DFT results

DFT (LDA) run on Nb2AuC (#166), substitutional cadmium on the gold site (Cd_{Au}), 1 of 7 replaced finished: D(E) averaged from about 0.4 eV below to about 0.4 eV above E_F = 0.533 states/eV per atom
DFT-PBEsol run on Fe3Co2Ni7 (C2), (001) surface, 12.1 Å film finished: WF = 5.20 eV
DFT-PBEsol run on Pu2Pt2In(1 0 0) (#127), 11.3 Å slab (remark: not the ground state) finished: γ_surf = 1.50 J/m2
DFT (r2SCAN) run on ZrPdAg (#129), substitutional scandium on the zirconium site (Sc_{Zr}), 1 of 8 replaced finished: D(E) averaged from about 0.4 eV below to about 0.4 eV above E_F = 0.656 states/eV per atom
DFT (r2SCAN) run on Ir3Ni(1 0 0) (#139), 3.7 Å slab finished: D(E) averaged from about 0.2 eV below to about 0.2 eV above E_F = 1.822 states/eV per atom
DFT (r2SCAN) run on Pt2Si (#139), substitutional antimony on the platinum site (Sb_{Pt}), 1 of 16 replaced finished: unit cell dimension a = 3.969 angstrom, c-axis lattice parameter = 6.054 angstrom, average distance from the dopant site to its 10 nearest neighbors = 2.783 angstrom, per-atom volume change ΔV/V_0 = 2.889 %
PBEsol+DMFT run on HfFeGe (#139) finished: largest paramagnetic-state d-shell local moment at long times = 1.224 μ_B, maximum instantaneous local moment of a d shell = 2.054 μ_B, mass enhancement m*/m = 2.642
DFT (r2SCAN) run on FeRhNi6 (#187), neutral rhodium-on-nickel antisite defect (Rh_{Ni}) (site 2 of 2), 24-atom cell, chemical potentials of the pure elements finished: E_form = 0.10 eV
DFT (r2SCAN) run on LiIn2BiS2 (#119) finished: unit cell dimension a = 4.366 angstrom, c-axis lattice parameter = 17.19 angstrom, D_calc = 5.166 g/cc, average nearest-neighbour interatomic distance = 2.558 angstrom, mean S–neighbor distance (4 nearest neighbors) = 2.512 angstrom
DFT-PBEsol run on Sc2NS(11-20) (#194), 6.6 Å slab finished: D(E) averaged from about 0.2 eV below to about 0.2 eV above E_F = 0.530 states/eV per atom
hybrid DFT (HSE06) run on CuS2(11-20) (#166), 12.7 Å slab (remark: doubtful: it includes the strain energy of another functional's geometry) finished: γ_surf = 0.40 J/m2
EAM (force field) run on TiFe3Al2(1 0 1) (#123), 10.9 Å slab finished: γ_surf = 1.58 J/m2
DFT-PBEsol run on HfZrSnN (P-6m2), neutral Sn-on-Zr antisite, 32-atom cell, from the pure elements (remark: doubtful) finished: E_form = 4.10 eV
hybrid DFT (HSE06) run on Ga6AlSb7 (#146), neutral antimony vacancy (V_{Sb}) (site 3 of 3), 28-atom cell, chemical potentials of the pure elements (remark: doubtful: it includes the strain energy of another functional's geometry) finished: E_form = 3.78 eV
BEEF-vdW run on AuCu4(0 1 0) (#71), 5.3 Å slab (remark: doubtful: the k-mesh, or the interpolation on it, may be too coarse) finished: WF = 4.74 eV
DFT-PBEsol run on Cu2MoSe4, freestanding sheet finished: E_vac − E_CBM = 4.26 eV